Calculated properties

According to revPBE, a neutral vacant Ge site (next to 3 Si and 1 Sn) in SnSiGe₂ (R3m) (calculated in a cell of 28 atoms) has an electronic density of states near the Fermi level (within about 0.4 eV) of 0.234 states/eV per atom.

At the WC level, the (110) facet of half-Heusler ScPdSb (11.1 Å thick) (remark: doubtful: it includes the strain energy of another functional's geometry) shows a γ_surf of 1.43 J/m^2.

At the SevenNet-0 (machine-learned potential) level, neutral antisite Zr on the Al sublattice in ZrAlB₄ (Pmmm) (24 atoms per supercell, pure elements as reference) shows a defect formation enthalpy ΔHf of -2.98 eV.

At the PET-MAD-S 1.6 (machine-learned potential) level, the (001) facet of BaSnGe₂ (Cmcm) (5.2 Å thick) shows a γ_surf of 0.29 J/m^2.